When VCoRh in Cm, no. 8 is calculated with r2SCAN, the μ0M is 0.19 T and the spin polarisation P(EF) is -38 %.

When CrMnRuSn in F-43m, no. 216 is calculated with r2SCAN, the μ0M is 0.20 T and the spin polarisation P(EF) is 84 %.